Computed values

## Li2MnF4 (R3m)
PBE results
density ρ: 3.03 g cm⁻³
energy above the lowest-energy combination of other phases: 40 meV/atom
E_coh per atom: 4.33 eV atom⁻¹

## IrCoFe2 (P4/mmm, No. 123)
r2SCAN+rVV10 results
density ρ: 11.99 g cm⁻³
energy above the lowest-energy combination of other phases: 29 meV/atom
E_coh per atom: 5.78 eV atom⁻¹
total density of states (TDOS) at EF: 0.72 per eV per atom

## BaNaN (P4/mmm, No. 123)
r2SCAN results
density ρ: 3.76 g cm⁻³
E_coh per atom: 2.72 eV atom⁻¹
total density of states (TDOS) at EF: 0.661 per eV per atom

## SnLa3Se3 (P4/nmm, No. 129)
r2SCAN+rVV10 results
density ρ: 6.43 g cm⁻³
energy above the lowest-energy combination of other phases: -8 meV/atom
E_coh per atom: 5.45 eV atom⁻¹
total density of states (TDOS) at EF: 0.32 per eV per atom

## ZrLi2I6 (P-31m, No. 162)
r2SCAN+rVV10 results
density ρ: 4.82 g cm⁻³
E_coh per atom: 3.15 eV atom⁻¹

## Nb2RbCsO6 (Amm2, No. 38)
r2SCAN+rVV10 results
density ρ: 5.75 g cm⁻³
energy above the lowest-energy combination of other phases: 73 meV/atom
E_coh per atom: 5.92 eV atom⁻¹

## Mg2In2Te5 (P21)
PBE results
density ρ: 4.64 g cm⁻³
energy above the lowest-energy combination of other phases: 12 meV/atom
E_coh per atom: 2.76 eV atom⁻¹

## ZrHfGe4 (Amm2, No. 38)
r2SCAN results
density ρ: 8.61 g cm⁻³
energy above the lowest-energy combination of other phases: -1 meV/atom
E_coh per atom: 5.15 eV atom⁻¹
total density of states (TDOS) at EF: 0.27 per eV per atom

## VTa2B4C (P6_3/mmc, No. 194)
r2SCAN results
density ρ: 10.68 g cm⁻³
energy above the lowest-energy combination of other phases: 23 meV/atom
E_coh per atom: 7.34 eV atom⁻¹
total density of states (TDOS) at EF: 0.24 per eV per atom

## A15 PbZr3
r2SCAN results
density ρ: 8.70 g cm⁻³
energy above the lowest-energy combination of other phases: 10 meV/atom
E_coh per atom: 5.21 eV atom⁻¹
total density of states (TDOS) at EF: 0.96 per eV per atom

## InGd3N (Pm-3m, No. 221)
PBE results
density ρ: 8.55 g cm⁻³
energy above the lowest-energy combination of other phases: -90 meV/atom
E_coh per atom: 4.68 eV atom⁻¹
total density of states (TDOS) at EF: 0.56 per eV per atom

## melanothallite (Cu2OCl2)
r2SCAN+rVV10 results
density ρ: 4.18 g cm⁻³
energy above the lowest-energy combination of other phases: 8 meV/atom
E_coh per atom: 3.54 eV atom⁻¹
measured: density 4080 kg/m³

## Be4MoHf (F-43m, No. 216)
r2SCAN results
density ρ: 7.44 g cm⁻³
E_coh per atom: 4.73 eV atom⁻¹

## TaInSr2O6 (R-3, No. 148)
r2SCAN results
density ρ: 7.00 g cm⁻³
energy above the lowest-energy combination of other phases: 6 meV/atom
E_coh per atom: 6.07 eV atom⁻¹

## NaTiSb (P4/nmm)
r2SCAN results
density ρ: 4.28 g cm⁻³
energy above the lowest-energy combination of other phases: 54 meV/atom
E_coh per atom: 3.30 eV atom⁻¹
total density of states (TDOS) at EF: 0.34 per eV per atom

## CoNa2S2 (P-4m2, No. 115)
r2SCAN results
density ρ: 2.97 g cm⁻³
energy above the lowest-energy combination of other phases: 85 meV/atom
E_coh per atom: 3.46 eV atom⁻¹

## LiTbTe2 (P3m1)
PBE results
density ρ: 5.49 g cm⁻³
energy above the lowest-energy combination of other phases: 10 meV/atom

## MgTeO3 (P63mc)
PBE results
density ρ: 4.32 g cm⁻³
energy above the lowest-energy combination of other phases: 25 meV/atom
E_coh per atom: 4.37 eV atom⁻¹

## Ni4MgP2 (P4_2/mnm, No. 136)
r2SCAN results
density ρ: 6.33 g cm⁻³
energy above the lowest-energy combination of other phases: -10 meV/atom
E_coh per atom: 4.44 eV atom⁻¹
total density of states (TDOS) at EF: 0.46 per eV per atom

## Pd3RbAs2 (Cmcm, No. 63)
r2SCAN+rVV10 results
density ρ: 7.12 g cm⁻³
energy above the lowest-energy combination of other phases: 58 meV/atom
E_coh per atom: 3.81 eV atom⁻¹
total density of states (TDOS) at EF: 0.63 per eV per atom

## PtUAs (P6_3mc, No. 186)
r2SCAN results
density ρ: 13.34 g cm⁻³
energy above the lowest-energy combination of other phases: 11 meV/atom
E_coh per atom: 5.67 eV atom⁻¹
total density of states (TDOS) at EF: 0.49 per eV per atom

## Co3FeS8 (R-3)
r2SCAN results
density ρ: 4.89 g cm⁻³
E_coh per atom: 4.00 eV atom⁻¹
total density of states (TDOS) at EF: 0.304 per eV per atom

## Mn5SiB2 (I4/mcm, No. 140)
r2SCAN results
density ρ: 6.64 g cm⁻³
E_coh per atom: 4.50 eV atom⁻¹
total density of states (TDOS) at EF: 0.52 per eV per atom

## NbCrF6 (I4/mmm, No. 139)
r2SCAN results
density ρ: 3.14 g cm⁻³
energy above the lowest-energy combination of other phases: 69 meV/atom
E_coh per atom: 4.94 eV atom⁻¹